Simulation summary

## Al2In2Zn2AgLi3S10 (space group P1, triclinic), (301) face
r2SCAN+rVV10 results
remark: may be polar
surface energy σ: 0.70 J m-2

## Pt4KSi4 (space group I422, tetragonal)
r2SCAN results
crystal density: 9.50 g/cm^3
energy of cohesion: 5.45 eV per atom
N(E_F): 0.115 per eV per atom
observed: Pt4KSi4 (tetragonal, I4/mcm): density 9.34 g/cm³ (directly measured, not X-ray density)

## Ga2Mn5Ge (space group P4/mmm, tetragonal)
r2SCAN results
magnetic moment: 0.00 μB per atom

## La8Ba (space group P-3, trigonal)
a learned potential, on slabs that it relaxed and DFT didn't results
Wulff-averaged surface energy from slabs optimized by a machine learning interatomic potential without DFT relaxation: 0.63 J m-2
Wulff area fraction of the main facet family from slabs relaxed with a machine-learning potential but not with DFT: 47 %
flatness of the Wulff construction from slabs optimized with a machine-learned interatomic potential and not with DFT: 2.07
equilibrium crystal shape (ECS) elongation from MLFF-relaxed slabs without DFT relaxation: 1
ECS sphericity from MLFF-relaxed slabs without DFT relaxation: 0.85